Calculated properties

CoNi (R3̄m, rhombohedral) by hybrid DFT (HSE06) (remark: doubtful: the run may have ended in a false, metastable or unconverged electronic or spin state) => density of states within about 0.2 eV of the Fermi energy 0.470 states/eV per atom, near-EF spin polarization -56.88 %, largest on-site spin moment 2.115 μB; vs observed: CoNi (Fm-3m): ordered moment = 1.8 μB (for Co, neutron diffraction)